Simulation summary

DFT-LDA run on Cs2SnF6 (Fm-3m) (remark: without LO-TO splitting) finished: highest zone-center phonon frequency = 555 cm⁻¹